| Compound | Case | Theory | Remark | Result |
|---|---|---|---|---|
| CH3N* dissociation to CH2N* + H* at the (111) surface of molybdenum | - | RPBE//rev-vdW-DF2 | not checked against measurements | reaction energy at infinite separation of the adsorbed species -0.22 eV |
| the reaction CH2C(C)CH* + O* → CH2C(C)C* + OH* on Ru(0001) | - | optB88-vdW//rev-vdW-DF2 | not checked against measurements | reaction energy at infinite separation of the adsorbed species 1.01 eV |
| CCCCC* dissociation into CCCC* and C* on Ir(211) | - | RPBE//rev-vdW-DF2 | not checked against measurements | reaction energy at infinite separation of the adsorbed species -0.09 eV |
| the reaction NO* → N* + O* on Al-terminated Al3Ti(110) | - | optB88-vdW//rev-vdW-DF2 | not checked against measurements | reaction energy at infinite separation of the adsorbed species -3.63 eV |
| a-SiO2 (4.1 OH/nm²) | reaction [C4H7O2]* + Mo(CO)6 → [C4H7O2]Mo(CO)5* + CO at a full inhibitor layer of butanoic acid (bound by nPrCOOH + OH* → C4H7O2* + H2O; 3.4 per nm²), in-plane cell area 1.45 nm² | optB88-vdW//r²SCAN+rVV10 | not checked against measurements; one patch of a glass that a learned potential made; the separated products may be too high; the slab has a lower form | reaction energy including product desorption, relative to the separated reactants 0.09 eV |
| CF2* dissociation to CF* + F* at the (111) surface of rhodium | - | RPBE//rev-vdW-DF2 | not checked against measurements | reaction energy at infinite separation of the adsorbed species -0.57 eV |
| mono-H-terminated Si(100)-(2×1) (one H bonded to each dimer atom) | etch step H(g) → H (on its neighbour Si), with none of the surface's bonds parted (the first reaction of H• near the Si-Si back bond of (*Si)2SiH2; once the site has reacted with 1 H2), 1.18 nm² slab cell | HSE06-D3(BJ)//r²SCAN+rVV10 | not checked against measurements | reaction energy relative to the separated reactants -0.65 eV |
| a-Si3N4 surface bearing 4.3 NH2 groups and 4.3 NH groups per nm² | reaction N-H* + MoO2Br2 → N-MoO2Br* + HBr at a full inhibitor layer of acetylacetone (enol) (bound by Hacac + NH2* → C5H7O2* + NH3; 3.4 per nm²), in-plane cell area 1.16 nm² | rev-vdW-DF2//r²SCAN+rVV10 | not checked against measurements; its edge-sharing tetrahedra may be unusually reactive; one patch of a glass that a learned potential made; other bonds change too; the separated products may be too high; the slab has a lower form | reaction energy including product desorption, relative to the separated reactants 1.05 eV |
| Ti(CH3)2* decomposition to Ti(CH2)(CH3)* + H* on the Si termination of C49-TiSi2(021) in the a < c < b cell setting | - | RPBE//rev-vdW-DF2 | this method puts whole depositions too far uphill; a bond is so stretched that an adsorbate may be little more than its pieces | reaction energy at infinite separation of the adsorbed species -0.11 eV |
| OSG network (SiCOH) of composition Si32C16O48H32 whose bridging units are 25% CH2 | reaction Si-O + NH3 → Si-NH2 + H-O of one molecule with one Si-O bond, attack at the Si of one SiO4 unit, 1.62 Å bond taken as typical, leaving O shared by 2 Si with a bridging angle of 136° | rev-vdW-DF2 on r²SCAN+rVV10 geometries | the same calculation in r2SCAN+rVV10 missed its lab check on reaction energies; the glass is a bond-switching model | overall reaction energy from the free gas molecule and guest-free glass to the product (negative if downhill) 1.12 eV |
| clean cobalt (0001) surface | reaction Ru(tmm)(CO)3 → C7H5O3Ru* + H* (by C-H scission; Ru(tmm)(CO)3 = tricarbonyl(trimethylenemethane)ruthenium) at a full inhibitor layer of ethanol (bound by EtOH → C2H5O* + ½ H2; 5.4 per nm²), in-plane cell area 1.47 nm² | r²SCAN+rVV10 | not checked against measurements; the inhibitors move aside, over an unknown barrier | ΔEr for forming the adsorbed products from the non-interacting reactants 0.79 eV |